Computed values

Q: What does GGA-PBE give for KTl3O2F4 in P21/m, No. 11?
A: The magnetic moment is 0.00 μB per atom.

Q: What does r²SCAN give for Au2Re3Se6 in C2/c, No. 15?
A: The magnetic moment is 0.00 μB per atom.

Task: estimate the r2SCAN+rVV10 result for Na2PbZnO4 in P2/m, No. 10.
Answer: magnetic moment 0.00 μB per atom

Q: What does r2SCAN+rVV10 give for Ac2RuIn in Pmmn, No. 59?
A: The magnetic moment is 0.00 μB per atom.

Task: estimate the r²SCAN result for NaBaThF7 in P21/m, No. 11.
Answer: magnetic moment 0.00 μB per atom

Task: estimate the r²SCAN result for ZrTiC2 in R-3m.
Answer: magnetic moment 0.00 μB per atom

Task: estimate the r2SCAN+rVV10 result for ZnSe in P-3m1, No. 164.
Answer: magnetic moment 0.00 μB per atom

Q: What does r²SCAN give for HfTi2 in P6/mmm, No. 191?
A: The magnetic moment is 0.00 μB per atom.

Task: estimate the r2SCAN+rVV10 result for LiPaN2 in Fm-3m, No. 225.
Answer: magnetic moment 0.00 μB per atom

Q: What does r²SCAN give for TmCuPb in P63mc, No. 186 (remark: 4f moments left out)?
A: The magnetic moment is 0.00 μB per atom.

Q: What does r²SCAN give for hexagonal Nb5Ge3?
A: The magnetic moment is 0.00 μB per atom.

Q: What does r²SCAN give for WC-type ZrSe in P-6m2?
A: The magnetic moment is 0.00 μB per atom.

Task: estimate the r2SCAN+rVV10 result for matlockite-type BiOBr.
Answer: magnetic moment 0.00 μB per atom

Task: estimate the GGA-PBE result for γ-TiCu.
Answer: magnetic moment 0.00 μB per atom

Q: What does r²SCAN give for La2NiC2 in I4/mmm, No. 139?
A: The magnetic moment is 0.00 μB per atom.

Q: What does r²SCAN give for Na2SrAgH5 in I4/mcm, No. 140?
A: The magnetic moment is 0.00 μB per atom.